Calculated properties

When Li on Ca's site in CaGe2O5 [Pbam] is calculated with HSE06 hybrid DFT (remark: further charges may be stable), the acceptor ionization energy (-/0) is 1.10 eV and the E<sub>c</sub> − ε(-/0) is 3.77 eV.
When a random solid solution of Cu<sub>2</sub>Cd<sub>0.5</sub>Mg<sub>0.5</sub>SiSe<sub>4</sub> [Pmn2<sub>1</sub>] is calculated with r2SCAN meta-GGA, the mixing enthalpy is 0.4 meV atom⁻¹, the regular solution parameter Ω is 0.013 eV per shared site, the ρ is 5.05 g/cm³ and the unit-cell volume increase over the Vegard value is 0.0 %.